| crystal | space group | method | remark | ΔH_mix relative to MgB₂C₂ (Pnnm) and CdB₂C₂ (Pnnm) [meV/atom] |
|---|---|---|---|---|
| MgCdB4C4 | P2/m | PET-OMat-S (machine-learned potential) | doubtful: the cell and its end members may not have kept one structure | 9.235 |